crystal & symmetry & system & method & remark & result \\
\hline
TiO$_2$-II & Pbcn, no. 60 & -1.5% strain along the [001] axis, no transverse cell relaxation & GFN1-xTB (tight binding) & - & energy relative to the unstrained cell 1.956 meV/atom; uniaxial stress, positive in tension -4.662 GPa \\
FePtNi6 & Pmm2 & +1.5% biaxial strain in the (001) plane, other dimensions held & DFT-PBEsol & doubtful & energy relative to the unstrained cell 7.667 meV/atom \\
Ge$_2$BiSb$_3$Te$_8$ & Cm, no. 8 & uniaxial strain ∥ [010]: -1.5% & DFT-PBEsol & - & energy relative to the unstrained cell 0.625 meV/atom; uniaxial stress, positive in tension -0.456 GPa \\
GaAl$_2$PAs$_2$ & P3m1, no. 156 & biaxially strained by +2.25% in the (0001) plane & GFN1-xTB (tight binding) & - & energy relative to the unstrained cell 9.077 meV/atom; mean in-plane stress, positive in tension 2.758 GPa \\
ordered Si$_{0.5}$Ge$_{0.25}$Sn$_{0.25}$ & P3m1, no. 156 & +2.25% strain along the [11$\bar{2}$0] axis, no transverse cell relaxation & DFT-PBE & - & energy relative to the unstrained cell 4.565 meV/atom; uniaxial stress, positive in tension 2.631 GPa \\
Y$_6$ScInN$_8$ & R$\bar{3}$m, no. 166 & biaxially strained by -3% in the (10$\bar{1}$0) plane & DFT-PBEsol & - & energy relative to the unstrained cell 31.47 meV/atom; mean in-plane stress, positive in tension -12.71 GPa \\
orthorhombic NiGe & - & shear strain of +6.75% between the [010] and [001] directions & PET-MAD-S 1.6 (machine-learned potential) & - & energy relative to the unstrained cell 12.21 meV/atom; shear stress 4.327 GPa \\
ZrPtS$_4$ & P2/m, no. 10 & biaxially strained by +0.8% in the (100) plane & PBE+D3(BJ) & - & energy relative to the unstrained cell 1.043 meV/atom; mean in-plane stress, positive in tension 1.115 GPa \\
InAlAsSb & Pm & +2.25% uniaxial strain along [100] & PET-MAD-S 1.6 (machine-learned potential) & - & energy relative to the unstrained cell 3.005 meV/atom; uniaxial stress, positive in tension 1.518 GPa \\
MnCr$_2$S$_4$ & C2/m, no. 12 & uniaxial strain ∥ [010]: +2.4% & CHGNet 0.3.0 (machine-learned potential) & - & energy relative to the unstrained cell 1.979 meV/atom; uniaxial stress, positive in tension 1.666 GPa \\
MgZn2O3 & Imm2 & -1.2% uniaxial strain along [001] & DFT-PBEsol & - & energy relative to the unstrained cell 0.293 meV/atom; uniaxial stress, positive in tension -0.612 GPa \\
HfTi$_2$VS$_8$ & Pmmm, no. 47 & biaxially strained by +2% in the (100) plane & SevenNet-0 (machine-learned potential) & - & energy relative to the unstrained cell 5.682 meV/atom; mean in-plane stress, positive in tension 2.227 GPa \\
ordered Ta$_{0.25}$Nb$_{0.75}$N & P$\bar{6}$m2, no. 187 & biaxially strained by +1.5% in the (0001) plane & PET-OMAD-S (machine-learned potential) & - & energy relative to the unstrained cell 8.951 meV/atom; mean in-plane stress, positive in tension 8.708 GPa \\
TaWO4 & P-421m & +1.5% uniaxial strain along [100] & PET-OMat-S (machine-learned potential) & - & energy relative to the unstrained cell 1.073 meV/atom; uniaxial stress, positive in tension 1.863 GPa \\
MnFeCo$_2$Ni$_4$ & Pmm2, no. 25 & (001) biaxial strain, ε$_∥$ = +2.25%, ε$_⊥$ = 0 & MEAM (force field) & - & energy relative to the unstrained cell 13.65 meV/atom; mean in-plane stress, positive in tension 8.161 GPa \\
TaNbW5Mo & R3m & +1.6% biaxial strain in the (0001) plane, other dimensions held & DFT-PBEsol & - & energy relative to the unstrained cell 15.39 meV/atom; mean in-plane stress, positive in tension 9.650 GPa \\
W$_3$Ge$_2$Si$_4$ & Fmm2, no. 42 & biaxially strained by -0.8% in the (010) plane & PET-MAD-S 1.6 (machine-learned potential) & - & energy relative to the unstrained cell 3.023 meV/atom; mean in-plane stress, positive in tension -4.324 GPa \\
In$_7$GaTeSe$_7$ & P3m1, no. 156 & shear strain of +4.5% between the [11$\bar{2}$0] and [1$\bar{1}$00] directions & rev-vdW-DF2 & - & energy relative to the unstrained cell 3.765 meV/atom; shear stress 0.881 GPa \\
B8 BaO & - & biaxially strained by +1% in the (0001) plane & DFT-PBE & - & energy relative to the unstrained cell 1.726 meV/atom; mean in-plane stress, positive in tension 1.509 GPa \\
B27 FeB & - & biaxially strained by -2% in the (001) plane & MACE-MPA-0 (machine-learned potential) & - & energy relative to the unstrained cell 10.02 meV/atom; mean in-plane stress, positive in tension -10.72 GPa \\
rock-salt LuBi & Fm-3m & -0.8% uniaxial strain along [111] & MACE-MPA-0 (machine-learned potential) & - & energy relative to the unstrained cell 0.307 meV/atom; uniaxial stress, positive in tension -0.414 GPa \\
MgZn$_5$O$_6$ & R3, no. 146 & biaxially strained by -1% in the (0001) plane & rigid-ion Morse (force field) & - & energy relative to the unstrained cell 1.342 meV/atom; mean in-plane stress, positive in tension -1.872 GPa \\
Ta$_7$W & Im$\bar{3}$m, no. 229 & biaxially strained by +4.5% in the (001) plane & EAM (force field) & - & energy relative to the unstrained cell 52.98 meV/atom; mean in-plane stress, positive in tension 10.55 GPa \\
HfTiBr$_5$Cl$_3$ & P1, no. 1 & biaxially strained by -1.5% in the (001) plane & PBE+D3(BJ) & - & energy relative to the unstrained cell 1.518 meV/atom; mean in-plane stress, positive in tension -0.477 GPa \\